According to r²SCAN, ScZr2B6 [No. 191] has a spectral reflectance R(λ) at 450 nm of 46 %, a spectral reflectance R(λ) at 550 nm of 47 %, a spectral reflectance R(λ) at 633 nm of 44 % and a spectral reflectance R(λ) at 650 nm of 44 %.
At the r²SCAN level, Zr3AgC [No. 63] shows a DOS(EF) of 0.60 per eV per atom.
At the r²SCAN level, Zr3AuC2 [P63/mmc] shows a DOS(EF) of 0.52 per eV per atom.
According to r²SCAN, BaAu2O2 [No. 141] has a r2SCAN-calculated gap in the absence of spin-orbit effects of 1.97 eV.
At the r²SCAN level, ZrMn5Al7 [No. 8] shows a normalized volume derivative of the magnetic moment, (V/M)(dM/dV) of 1.50 and a bulk modulus (K) of 95.7 GPa.
At the r²SCAN+U level, MnHfF6 [No. 225] shows a me* of 0.64 m₀.
According to r²SCAN, Ca3Pd2Cu7 [R-3m] has a stiffness coefficient c11 of 135 GPa, a stiffness coefficient c12 of 68.3 GPa, a stiffness coefficient c13 of 65.4 GPa, a stiffness coefficient c33 of 154 GPa, a stiffness coefficient c44 of 34.2 GPa and a stiffness coefficient c14 of 3.5 GPa.
According to r²SCAN, NiAu2Sn4 [No. 166] has a wavelength of the dip in reflectivity of 650 nm and a reflectance at the local minimum of the reflection spectrum of 66 %.
At the HSE level, LiTaMo2O6 [No. 146] shows a theoretical direct gap Eg^dir of 2.77 eV.
At the r²SCAN level, SrMg2Al2N4 [No. 8] shows a 3p-projected electron count per Al site in the occupied bands of 0.9, an occupied Al 3p band centre relative to the VBM of -3.20 eV, a 2p-projected electron count per N site in the occupied bands of 4.8 and an occupied N 2p band centre relative to the VBM of -2.04 eV.
At the r²SCAN+rVV10 level, Ac3SiSe2 [No. 71] shows a wavelength of the dip in reflectivity of 580 nm and a reflectance at the local minimum of the reflection spectrum of 23 %.
According to r²SCAN+rVV10, C15H18ClIN2O2Pt [P-1] has a 3p-projected electron count per Cl site in the occupied bands of 5.5 and an occupied Cl 3p band centre relative to the VBM of -1.87 eV.